With r2SCAN meta-GGA, we obtain for a neutral Si-on-Ge antisite (3-fold site) in SnSi4C3Ge2 (P3m1) (30-atom cell, from the pure elements) a formation energy of -0.21 eV.

With r2SCAN meta-GGA, we obtain for a neutral vacant C site (Va(C)) (site 8 of 10) in C2 Ga1 V1 (Cm) (relative to the pure elements, supercell of 40 atoms) (remark: doubtful: it includes the strain energy of another functional's geometry) a formation energy of 0.33 eV.

With PBE+D3, we obtain for a neutral vacant Se site (VSe) (site 2 of 3) in Bi2 Sb2 Se3 Te3 (Cm) (relative to the pure elements, supercell of 30 atoms) (remark: doubtful: it includes the strain energy of another functional's geometry) a formation energy of 1.95 eV.

With DFT (PBE), we obtain for a neutral Mg vacancy in MgZnO2 (Pmc21) (32-atom cell, from the pure elements) a formation energy of 8.11 eV.

Calculations on a neutral vacant Te site (VTe) in a sheet of Ga1 In1 Se1 Te1 (relative to the pure elements, supercell of 36 atoms) with DFT (PBE) (remark: doubtful: it includes the strain energy of another functional's geometry) yield a formation energy of 0.41 eV.

With PET-OMAD-S (machine-learned potential), we obtain for the neutral Se self-interstitial (Se(i)) in ordered ZrSe0.5Te1.5 (P3m1) (relative to the pure elements, supercell of 24 atoms) (remark: doubtful: it includes the strain energy of another functional's geometry) a formation energy of 0.63 eV.

With PET-OMat-S+D3(BJ) (machine-learned potential), we obtain for a neutral vacant Te site (VTe) (site 2 of 3) in ordered Sb2Se0.5Te2.5 (P-1) (relative to the pure elements, supercell of 30 atoms) a formation energy of 1.38 eV.

With DFT (PBE), we obtain for the neutral O self-interstitial (O(i)) in ordered Ge0.5Si0.5O2 (P-42_1m) (relative to the pure elements, supercell of 24 atoms) (remark: doubtful: it includes the strain energy of another functional's geometry) a formation energy of 4.48 eV.

Calculations on a neutral vacant Te site (VTe) (site 2 of 2) in Ga3 In1 S2 Te2 (P3m1) (relative to the pure elements, supercell of 32 atoms) with PET-OMat-S+D3(BJ) (machine-learned potential) yield a formation energy of 2.10 eV.

Calculations on a neutral vacant Sn site (VSn) (next to 2 Si and 2 Sn) in ordered Si0.5Sn0.5 (Ama2) (Sn-rich case, periodic cell with 48 atoms) with DFT (PBEsol) yield a formation energy of 0.46 eV.

Calculations on a neutral Sb vacancy (next to 1 Al and 3 Ga) in GaAlSb2 (R3m) (28-atom cell, from the pure elements) with rev-vdW-DF2 (remark: doubtful: it includes the strain energy of another functional's geometry) yield a formation energy of 2.66 eV.

Calculations on a neutral Na interstitial in Na2Zn2AsSb (P4mm) (24-atom cell, from the pure elements) with DFT (PBEsol) yield a formation energy of 1.19 eV.

Calculations on a neutral vacant S site (VS) in Pd1 S1 Se1 (P2_1/c) (relative to the pure elements, supercell of 24 atoms) with r2SCAN meta-GGA (remark: doubtful: it includes the strain energy of another functional's geometry) yield a formation energy of 2.22 eV.

Calculations on a neutral vacant N site (VN) (next to 3 Ta and 1 W) in N2 Ta1 W1 (P3m1) (32-atom supercell at +0.8% equibiaxial strain parallel to (0001), pure elements as reservoirs) with PW91 (remark: doubtful: it includes the strain energy of another functional's geometry) yield a formation energy of 1.91 eV.

Calculations on a neutral vacant Ga site (VGa) (site 4 of 4) in Al1 Ga2 N3 (Cm) (relative to the pure elements, supercell of 24 atoms) with MS2 (remark: doubtful: it includes the strain energy of another functional's geometry) yield a formation energy of 6.79 eV.

With MACE-MPA-0 (machine-learned potential), we obtain for a neutral As-on-Al antisite (AsAl) (next to 3 As and 1 P) in Al2 As2 Ga1 P1 (P3m1) (relative to the pure elements, supercell of 24 atoms) a formation energy of 1.97 eV.

With DFT (PBE), we obtain for a neutral Li interstitial defect (Li(i)) in γ-MgH2 (Pbcn) (H-rich case, periodic cell with 24 atoms) a formation energy of 1.35 eV.

With PET-MAD-S 1.6 (machine-learned potential), we obtain for a neutral vacant Mo site (VMo) in Mo1 S4 Ta1 (P-6m2) (relative to the pure elements, supercell of 24 atoms) (remark: doubtful: it includes the strain energy of another functional's geometry) a formation energy of 6.48 eV.

Calculations on a neutral vacant Se site (VSe) (next to 3 W) in S2 Se2 Ta1 W1 (P3m1) (relative to the pure elements, supercell of 24 atoms) with vdW-DF-C09 (remark: doubtful: it includes the strain energy of another functional's geometry) yield a formation energy of 3.36 eV.

Calculations on a neutral Ta-on-Nb antisite (TaNb) in C3 Nb2 Ta1 (Immm) (relative to the pure elements, supercell of 30 atoms) with PET-OMat-S (machine-learned potential) yield a formation energy of -0.25 eV.

Calculations on a neutral vacant In site (VIn) in Ga2 In1 P3 (P2_1) (relative to the pure elements, supercell of 24 atoms) with vdW-DF-cx (remark: doubtful: it includes the strain energy of another functional's geometry) yield a formation energy of 3.59 eV.

With WC, we obtain for a neutral vacant Ni site (VNi) in F6 Ni1 Pt1 (R-3) (relative to the pure elements, supercell of 32 atoms) (remark: doubtful: it includes the strain energy of another functional's geometry) a formation energy of 4.22 eV.

Calculations on a neutral Au vacancy in MgBe4Au3 (R3) (32-atom cell, from the pure elements) with DFT (PBE) (remark: doubtful: a reported test of magnetic order or of stability may not show what is said of it) yield a formation energy of 1.22 eV.

Calculations on a neutral vacant O site (VO) (site 3 of 3) in Mg1 O3 Zn2 (Cmc2_1) (relative to the pure elements, supercell of 24 atoms) with DFT (PBEsol) (remark: doubtful: it includes the strain energy of another functional's geometry) yield a formation energy of 4.53 eV.

With r2SCAN meta-GGA, we obtain for a neutral vacant C site (VC) (site 2 of 3) in C3 Nb1 Ta1 Ti1 (Imm2) (relative to the pure elements, supercell of 30 atoms) (remark: doubtful: it includes the strain energy of another functional's geometry) a formation energy of 0.68 eV.

With DFT-LDA, we obtain for a neutral Ge-on-Te antisite in Ge2STe (R3m) (28-atom cell, from the pure elements) (remark: doubtful: it includes the strain energy of another functional's geometry) a formation energy of 1.77 eV.

Calculations on a neutral Ge-on-Si antisite (site 3 of 4) in GeSi2N4 (Pm) (28-atom cell, from the pure elements) with WC (remark: doubtful: it includes the strain energy of another functional's geometry) yield a formation energy of 2.42 eV.

With revPBE, we obtain for a neutral vacant Mo site (VMo) (site 2 of 2) in Mo1 N1 (P6_3/mmc) (N-rich case, periodic cell with 32 atoms) (remark: doubtful: it includes the strain energy of another functional's geometry) a formation energy of -1.10 eV.

With PBE+D3, we obtain for a neutral Se vacancy in Se (P3121) (27-atom cell, from the pure elements) (remark: doubtful: it includes the strain energy of another functional's geometry) a formation energy of 1.19 eV.

Calculations on a neutral vacant Si site (VSi) (site 5 of 5) in ordered Sn0.0625Ge0.0625Si0.875 (P-42m) (relative to the pure elements, supercell of 32 atoms) with SevenNet-0 (machine-learned potential) yield a formation energy of 2.30 eV.

With PBE+D3(BJ), we obtain for a neutral vacant W site (VW) in ordered W0.5Mo0.5S2 (R3m) (relative to the pure elements, supercell of 24 atoms) a formation energy of 6.43 eV.

Calculations on a neutral vacant S site (VS) (site 1 of 8) in Cd1 Hg1 S8 Zn6 (P3m1) (relative to the pure elements, supercell of 48 atoms) with DFT (PBEsol) yield a formation energy of 1.88 eV.